Sr₂ZnPBi (space group P2₁/m) by HISS+SOC -> computed minimum vertical band gap 0.881 eV, harmonic average of the effective mass of holes over crystal directions 0.150 m_0
KLaSSe (space group R3m) by r²SCAN+SOC -> computed minimum vertical band gap 3.012 eV